First-principles data

the gas-phase reaction Mg(acac)2(NH2Me) → Mg(acac)2 + MeNH2 (acac: acetylacetonato) was studied in a collision-limit estimate on ωB97M-V//PBE0-D3(BJ) (remark: not checked against measurements), where its log10 of an upper bound on the high-pressure rate constant in s⁻¹ (200 °C) equals 10.6, its log10 of an upper bound on the high-pressure rate constant in s⁻¹ (300 °C) equals 11.8 and its log10 of an upper bound on the high-pressure rate constant in s⁻¹ (400 °C) equals 12.7.

The reaction Si-H + H2O → Si-OH + H2 of one molecule with one Si-H bond in a-SiN:H with 20 at.% H (Si44N62H26 model) (one representative site, reacting bond 1.48 Å, attacked Si coordinated by H (1.48 Å) and 3 N (1.74, 1.75, 1.78 Å), leaving H by 1 Si) was studied in PBE0-D3(BJ) on r2SCAN+rVV10 geometries (remark: barely checked against measurements; the glass is a bond-switching model; probably about 0.2 eV too low, to judge by coupled cluster on molecules), where its transition-state energy (relative to the free gas and the empty glass) equals 1.52 eV and its activation barrier (from the molecule's lowest state beside the bond) equals 2.18 eV.